## SiOCH model surface of methylated a-SiO₂ (2.8 Si-CH₃/nm², 1.4 OH/nm²), reaction Ru(tmm)(CO)3 → Ru(tmm)(CO)2* + CO (Ru(tmm)(CO)3 = tricarbonyl(trimethylenemethane)ruthenium) at a full inhibitor layer of butyltrihydroxysilane (bound by Si(nBu)(OH)3 → SiC4H11O3* + H*; 2.8 per nm²), 1.45 nm² supercell, gas pressure 10 Pa
transition-state theory on optB88-vdW//r2SCAN+rVV10 results
remark: not checked against measurements; a surface atom is drawn up, over an unknown barrier; an unconfirmed saddle; one patch of a glass that a learned potential made; the slab may have a lower form; with estimated vibrations
log10[k(250 °C)/s⁻¹] for the adsorbed precursor state reacting: -6.3